Within LDA, a Ga_Fe center in FeCoSi₄ (No. 166) (1 in 4) is found to have a mean density of states in a window of roughly ±0.4 eV centred on E_F of 0.432 states/eV per atom.
rutile-type ruthenia was studied in revTPSS, where its mean density of states in a window of roughly ±0.4 eV centred on E_F equals 0.587 states/eV per atom.
A neutral Al vacancy in YAl2 (Fd-3m) (24-atom cell) was studied in r2SCAN, where its mean density of states in a window of roughly ±0.4 eV centred on E_F equals 0.559 states/eV per atom.
A S_C center (next to 6 Mo) in ordered W₀.₂₅Mo₀.₇₅C (No. 194) (1 in 16) was studied in PW91, where its mean density of states in a window of roughly ±0.4 eV centred on E_F equals 0.328 states/eV per atom.
Within PBEsol+U, ZrTiN2 (P4/mmm) is found to have a mean density of states in a window of roughly ±0.4 eV centred on E_F of 0.402 states/eV per atom.
A Cd_Al center in CoCuAl (No. 216) (1 in 8) was studied in PBEsol, where its mean density of states in a window of roughly ±0.4 eV centred on E_F equals 1.148 states/eV per atom, its near-E_F spin polarization equals -2.63 %, its total magnetic moment per cell equals 0.219 μB and its maximum spin magnetic moment on a single atom equals 0.069 μB.
A B_Si center (site 4 of 4) in ordered Sn₀.₁Si₀.₄Ge₀.₅ (No. 8) (1 in 12) was studied in GFN1-xTB (tight binding), where its mean density of states in a window of roughly ±0.4 eV centred on E_F equals 0.142 states/eV per atom.
Within PBE, GeAs₃ (No. 229) (remark: doubtful) is found to have a mean density of states in a window of roughly ±0.4 eV centred on E_F of 0.393 states/eV per atom.
A Sb_Si center (3-fold site) in Si₂CGe (No. 156) (1 in 18) was studied in RPBE, where its mean density of states in a window of roughly ±0.4 eV centred on E_F equals 0.153 states/eV per atom.
Within rev-vdW-DF2, Pt₇PdGeSi₇ (No. 6) is found to have a mean density of states in a window of roughly ±0.4 eV centred on E_F of 0.268 states/eV per atom.
A V_Hf⁰ center (6-fold site) in HfWN₂ (No. 143) (36-atom cell) was studied in PBE, where its mean density of states in a window of roughly ±0.4 eV centred on E_F equals 0.231 states/eV per atom.
pyrite-type osmium diselenide was studied in PBEsol (remark: doubtful), where its mean density of states in a window of roughly ±0.4 eV centred on E_F equals 0.084 states/eV per atom.
A N_O center in In₂CO (No. 160) (1 in 7) was studied in LDA, where its mean density of states in a window of roughly ±0.4 eV centred on E_F equals 0.181 states/eV per atom.
S substituting for Se (next to 3 Hf) in HfTaSe4 (P-3m1) (1 in 16) was studied in optB88-vdW, where its mean density of states in a window of roughly ±0.4 eV centred on E_F equals 0.348 states/eV per atom.
Within r2SCAN+rVV10, a Ga_Ge center (6-fold site) in CoNi₃Ge₂Si₂ (No. 6) (25% Ga) is found to have a mean density of states in a window of roughly ±0.4 eV centred on E_F of 0.292 states/eV per atom.
NbTi3Si4 (Pmmm) was studied in PBEsol, where its mean density of states in a window of roughly ±0.4 eV centred on E_F equals 0.581 states/eV per atom.